Computed values

When a Ta dopant on a Sc site (site 1 of 2) in Sc$_{6}$SnSe$_{5}$ in C2/m, monoclinic (1 in 24) is calculated with r²SCAN+rVV10, the near-Fermi-level density of states (DOS, window half-width ≈ 0.4 eV) is 0.509 states/eV per atom.

When the MgBeSe$_{2}$ (010) surface in Cm, monoclinic (3.8 Å film) is calculated with HISS, the CBM depth below vacuum is 2.6 eV.

When V substituting for Cr (4-fold site) in MgCr5Se8 in I-4m2 (1 in 10) is calculated with PBEsol+DMFT, the largest long-lived d-shell local moment in the paramagnetic state is 4.460 μ_B and the maximum equal-time d-shell moment is 4.528 μ_B.

We ran r²SCAN on a neutral B interstitial in HfTa5C5 in C2/m (33-atom cell) and found that its displacement d$_{max}$ of the most displaced host atom is 0.069 angstrom.

We ran PBEsol+DMFT on a Cd dopant on an Al site in Fe$_{2}$AlB$_{2}$ in P4/mbm, tetragonal (1 in 6) and found that its largest long-lived d-shell local moment in the paramagnetic state is 0.798 μ_B and its maximum equal-time d-shell moment is 1.804 μ_B.

When a K dopant on a Cs site in CsYMnBr$_{6}$ in P312, trigonal (1 in 6) is calculated with r²SCAN, the total spin moment per cell is 30 μ_B and the highest spin magnetic moment among all atomic sites is 4.616 μ_B.

We ran LDA on a Bi dopant on a Ni site in NiRh$_{2}$S$_{4}$ in I4$_{1}$/amd, tetragonal (1 in 4) and found that its near-Fermi-level density of states (DOS, window half-width ≈ 0.4 eV) is 0.511 states/eV per atom.

When a (001)-oriented slab of MgTaGe (about 14 Å thick (on the ordered crystal's own axes)) is calculated with r²SCAN, the vacuum work function is 3.9 eV.

We ran MACE-MPA-0 (machine-learned potential) on the (100) surface of Sc2Cu2Zn in P4/mbm (10.5 Å film) and found that its E$_{surf}$ is 1.3 J/m².

When Cl substituting for O in BaRu2O6 in P-31m (5.56% Cl) is calculated with PBEsol (remark: doubtful: the average over energy may be far from the value at the Fermi level itself, and can even change the other way), the near-Fermi-level density of states (DOS, window half-width ≈ 0.4 eV) is 0.587 states/eV per atom.

When an Y dopant on a Zr site in Zr$_{2}$PdNi$_{3}$In$_{2}$ in P$\bar{4}$m2, tetragonal (1 in 8) is calculated with r²SCAN+rVV10, the ΔE$_{sub}$ is 0.0 eV.

When a neutral Zn vacancy (site 5 of 6) in MgZn3S4 in P3m1 (48-atom cell, from the pure elements) is calculated with LDA (remark: doubtful: it includes the strain energy of another functional's geometry), the formation energy is 4.4 eV.